{"formula": "4H-SiC", "sg": "P63mc", "case": "Ga on C's site, 4H polytype, hexagonal (h) C site, charge -1, no free-carrier scattering, 1e20 defects/cm³, averaged over directions", "xc": "PBEsol (partly with r2SCAN force constants) + T-matrix and Boltzmann transport", "remark": "the same calculation in r2SCAN missed its lab check on dopants that give free carriers; the defect's scattering is probably a little low", "κ_lat(200 K) [W/m-K]": 260, "κ_lat(400 K) [W/m-K]": 119, "κ_lat(600 K) [W/m-K]": 82.3}
{"formula": "diamond cubic silicon", "case": "interstitial vanadium, charge +2, 3 unpaired electrons, no free-carrier scattering, 1e20 defects/cm³", "xc": "r2SCAN + T-matrix and Boltzmann transport", "remark": "this method missed its lab check on dopants that give free carriers; leaves out scattering by the defect's spin or reorientation", "κ_lat(200 K) [W/m-K]": 148, "κ_lat(400 K) [W/m-K]": 74.6, "κ_lat(600 K) [W/m-K]": 51.1}
{"formula": "β-Ga2O3", "sg": "C2/m", "case": "As on Ga's site, octahedral Ga site, neutral, 1e20 defects/cm³, averaged over directions", "xc": "PBEsol (partly with r2SCAN force constants) + T-matrix and Boltzmann transport", "remark": "the same calculation in r2SCAN missed its lab check", "κ_lat(200 K) [W/m-K]": 24.5, "κ_lat(400 K) [W/m-K]": 11.4, "κ_lat(600 K) [W/m-K]": 7.49}
{"formula": "w-aluminum nitride", "case": "Au_Al defect, charge -2, no free-carrier scattering, 1e20 defects/cm³, averaged over directions", "xc": "PBEsol (partly with r2SCAN force constants) + T-matrix and Boltzmann transport", "remark": "the same calculation in r2SCAN missed its lab check on dopants that give free carriers; the defect's scattering is probably a little low; may not be converged in the phonon mesh; from a small supercell, whose images affect the defect strongly; rough, as an atom is too loosely held to be harmonic", "κ_lat(200 K) [W/m-K]": 134, "κ_lat(400 K) [W/m-K]": 91.8, "κ_lat(600 K) [W/m-K]": 68.8}
{"formula": "indium gallium zinc oxide", "sg": "R3m, No. 160", "case": "P_O defect, ordered model, (3 Ga + 1 Zn)-coordinated O site, charge -1, no free-carrier scattering, 1e20 defects/cm³, averaged over directions", "xc": "PBEsol (partly with r2SCAN force constants) + T-matrix and Boltzmann transport", "remark": "the same calculation in r2SCAN missed its lab check on dopants that give free carriers; the defect's scattering is probably a little low; the real, disordered material conducts heat much less well", "κ_lat(200 K) [W/m-K]": 24.3, "κ_lat(400 K) [W/m-K]": 11.9, "κ_lat(600 K) [W/m-K]": 8.05}
{"formula": "bixbyite In2O3", "sg": "Ia-3", "case": "V on In's site, C2-symmetric In site, charge +2, no free-carrier scattering, 1e20 defects/cm³", "xc": "HSE06 (partly with r2SCAN force constants) + T-matrix and Boltzmann transport", "remark": "the same calculation in r2SCAN missed its lab check on dopants that give free carriers; the defect's scattering is probably a little low", "κ_lat(200 K) [W/m-K]": 16.1, "κ_lat(400 K) [W/m-K]": 7.94, "κ_lat(600 K) [W/m-K]": 5.59}
{"formula": "zinc-blende boron phosphide", "sg": "F-43m, No. 216", "case": "Ta_B defect, charge +2, Ta relaxed off the site, no free-carrier scattering, 1e20 defects/cm³", "xc": "r2SCAN + T-matrix and Boltzmann transport", "remark": "this method missed its lab check on dopants that give free carriers", "κ_lat(200 K) [W/m-K]": 133, "κ_lat(400 K) [W/m-K]": 81.1, "κ_lat(600 K) [W/m-K]": 63.5}
{"formula": "C", "sg": "Fd-3m", "case": "Sb on C's site, neutral, 1 unpaired electron, 1e20 defects/cm³", "xc": "HSE06 (partly with r2SCAN force constants) + T-matrix and Boltzmann transport", "remark": "the same calculation in r2SCAN missed its lab check; leaves out scattering by the defect's spin or reorientation; rough, as its electronic state depends on the k-points; the force constants are rough", "κ_lat(200 K) [W/m-K]": 601, "κ_lat(400 K) [W/m-K]": 404, "κ_lat(600 K) [W/m-K]": 377}
{"formula": "zinc-blende GaAs", "sg": "F-43m", "case": "Cd on Ga's site, charge -1, no free-carrier scattering, 1e20 defects/cm³", "xc": "HSE06 (partly with r2SCAN force constants) + T-matrix and Boltzmann transport", "remark": "the same calculation in r2SCAN missed its lab check on dopants that give free carriers; the defect's scattering is probably a little low", "κ_lat(200 K) [W/m-K]": 41.5, "κ_lat(400 K) [W/m-K]": 22.4, "κ_lat(600 K) [W/m-K]": 15.4}
{"formula": "diamond-cubic germanium", "case": "Al_Ge defect, charge -1, no free-carrier scattering, 1e20 defects/cm³", "xc": "PBEsol (partly with r2SCAN force constants) + T-matrix and Boltzmann transport", "remark": "the same calculation in r2SCAN missed its lab check on dopants that give free carriers; the host's gap nearly or wholly closes in this functional", "κ_lat(200 K) [W/m-K]": 63.8, "κ_lat(400 K) [W/m-K]": 31.7, "κ_lat(600 K) [W/m-K]": 20.5}
{"formula": "zinc-blende indium phosphide", "sg": "F-43m, No. 216", "case": "Mg_In defect, charge -1, no free-carrier scattering, 1e20 defects/cm³", "xc": "HSE06 (partly with r2SCAN force constants) + T-matrix and Boltzmann transport", "remark": "the same calculation in r2SCAN missed its lab check on dopants that give free carriers; the defect's scattering is probably a little low; the change in the bonds probably reaches beyond the atoms calculated", "κ_lat(200 K) [W/m-K]": 48.2, "κ_lat(400 K) [W/m-K]": 27.2, "κ_lat(600 K) [W/m-K]": 18.7}
{"formula": "cubic BAs", "sg": "F-43m", "case": "Mo on B's site, charge -1, no free-carrier scattering, 1e20 defects/cm³", "xc": "r2SCAN + T-matrix and Boltzmann transport", "remark": "this method missed its lab check on dopants that give free carriers", "κ_lat(200 K) [W/m-K]": 169, "κ_lat(400 K) [W/m-K]": 110, "κ_lat(600 K) [W/m-K]": 88.3}
{"formula": "hexagonal gallium nitride", "case": "Al_Ga defect, neutral, 1e20 defects/cm³, averaged over directions", "xc": "HSE06 (partly with r2SCAN force constants) + T-matrix and Boltzmann transport", "remark": "the same calculation in r2SCAN missed its lab check", "κ_lat(200 K) [W/m-K]": 290, "κ_lat(400 K) [W/m-K]": 129, "κ_lat(600 K) [W/m-K]": 84.8}
{"formula": "periclase (magnesium oxide)", "case": "Mn_Mg defect, charge +2, 3 unpaired electrons, no free-carrier scattering, 1e20 defects/cm³", "xc": "r2SCAN + T-matrix and Boltzmann transport", "remark": "this method missed its lab check on dopants that give free carriers; the defect's scattering is probably a little low; leaves out scattering by the defect's spin or reorientation", "κ_lat(200 K) [W/m-K]": 68.3, "κ_lat(400 K) [W/m-K]": 33.4, "κ_lat(600 K) [W/m-K]": 21.8}
{"formula": "zinc-blende GeSi", "case": "Sb_Ge defect, ordered model, charge +1, no free-carrier scattering, 1e20 defects/cm³", "xc": "PBEsol (partly with r2SCAN force constants) + T-matrix and Boltzmann transport", "remark": "the same calculation in r2SCAN missed its lab check on dopants that give free carriers; the real, disordered material conducts heat much less well", "κ_lat(200 K) [W/m-K]": 98.5, "κ_lat(400 K) [W/m-K]": 52.7, "κ_lat(600 K) [W/m-K]": 36.3}
{"formula": "alpha-Al2O3", "sg": "R-3c", "case": "P on Al's site, charge -2, P relaxed off the site, no free-carrier scattering, 1e20 defects/cm³, averaged over directions", "xc": "HSE06 (partly with r2SCAN force constants) + T-matrix and Boltzmann transport", "remark": "the same calculation in r2SCAN missed its lab check on dopants that give free carriers; the defect's scattering is probably a little low", "κ_lat(200 K) [W/m-K]": 39.2, "κ_lat(400 K) [W/m-K]": 19.2, "κ_lat(600 K) [W/m-K]": 13.5}